r²SCAN+U+rVV10 gives TiO6N2 (P-1) a ΔE_f of -1.2 eV atom⁻¹.
r²SCAN gives Ca5GeP2 (I4/mcm) a ΔE_f of -1.0 eV atom⁻¹.
r²SCAN predicts that NbFe2 (Fd-3m) has a cell volume per atom of 14 A^3/atom.
r²SCAN predicts that Ti4Hg2N3 (R-3m) has a ρ of 9.17 g/cc, an E_coh per atom of 5.14 eV atom⁻¹ and a density of states at the Fermi energy of 0.434 per eV per atom.
r²SCAN+rVV10 gives the (0001) face of Be2SbO3F (R3) (remark: may be polar) a surface formation energy of 0.7 J/m².
r²SCAN+D4 predicts that MoS2 (P63/mmc) has a ρ of 4.48 g/cc and a formation energy with respect to competing phases of 21 meV/atom. Measurements on it find a density of 5060 kg/m³ (hexagonal, 298 K).
r²SCAN predicts that the (31-1) surface of ZrTi3CrMn3Fe4 (Cm) has a surface formation energy of 2.3 J/m².
r²SCAN+U gives Mn6NiMg7O14 (R-3) a ΔE_f of -2.4 eV atom⁻¹.
r²SCAN+U gives KFeO4C (Pnma) a cell volume per atom of 13 A^3/atom.
G0W0 from r²SCAN predicts that BaHfSe3 (Pnma) (start: r²SCAN) has a smallest direct quasiparticle gap from G0W0 on top of r2SCAN of 1.43 eV and an energy of the minimum direct gap above E_g in r²SCAN-based G₀W₀ of 0.00 eV.
r²SCAN gives IrCo4Y (P-6m2) a cell volume per atom of 15 A^3/atom.
HSE06 gives Cs5CI4 (P-1) a calculated minimum direct band gap of 3.58 eV.
r²SCAN predicts that Nb3SbH (P42/mmc) has a ΔE_f of -0.3 eV atom⁻¹.
PBEsol predicts that BeMn2 (I4/mcm) has a shear modulus G of 152 GPa and an E-modulus of 381 GPa.
r²SCAN predicts that In2AuZr2 (P4/m) has a ΔE_f of -0.4 eV atom⁻¹.
r²SCAN gives MoCu3O6 (P-1) (remark: the magnetic order is undecided) a magnetization M of 0.2 μB/atom.
r²SCAN+rVV10 gives IrSb2O5 (Cc) (remark: the magnetic order is undecided) a maximum on-site magnetic moment of 0.29 Bohr magnetons, a net magnetization of 0.02 T, an absolute value of the spin polarization at E_F of 8 % and an E(lowest non-FM order) − E(FM) of 0.0 meV per magnetic atom.
r²SCAN+U predicts that ScMnMgO4 (Cm) has a ρ of 3.95 g/cc and a formation energy with respect to competing phases of 61 meV/atom.
r²SCAN predicts that Ta5Si4 (Pnma) has a shear modulus G of 92.5 GPa and an E-modulus of 243 GPa.
r²SCAN+rVV10 gives Pb3ZrO5 (Pca21) a magnetization M of 0.0 μB/atom.
r²SCAN predicts that AlPt2Li (I4/mmm) has a ΔE_f of -1.0 eV atom⁻¹.
r²SCAN gives NbGe5 (P-1) a ρ of 6.46 g/cc, a formation energy with respect to competing phases of 110 meV/atom, an E_coh per atom of 4.36 eV atom⁻¹ and a density of states at the Fermi energy of 0.23 per eV per atom.
r²SCAN predicts that K2CuMn2S4H (Aem2) has an incompressibility of 29 GPa.
r²SCAN gives NaCo2Se2 (I4/mmm) a cell volume per atom of 19 A^3/atom.
r²SCAN gives Cu3TiSi3 (C2/m) a ρ of 5.89 g/cc, a formation energy with respect to competing phases of 42 meV/atom, an E_coh per atom of 4.57 eV atom⁻¹ and a density of states at the Fermi energy of 0.27 per eV per atom.
r²SCAN predicts that ThBa2GeO6 (Fm-3m) has a ρ of 7.53 g/cc, a formation energy with respect to competing phases of 126 meV/atom and an E_coh per atom of 6.13 eV atom⁻¹.
r²SCAN predicts that V3BaNS4 (Pm) (remark: the magnetic order is undecided) has a magnetization M of 0.0 μB/atom.
r²SCAN gives Mn2ZrScSi2 (P2_1/c) a shear modulus G of 86 GPa and an E-modulus of 204 GPa.
r²SCAN+rVV10 predicts that ordered In0.25Ga0.75Sb (C2) has a ΔE_f of -0.2 eV atom⁻¹.
HSE06 predicts that SnAu2Cs2 (I-42d) has a calculated band-gap energy of 0.9 eV.
r²SCAN predicts that MoZr3N6 (C2/m) has a magnetization M of 0.0 μB/atom.
r²SCAN+rVV10 predicts that MgSb5 (P-3m1) has a magnetization M of 0.0 μB/atom.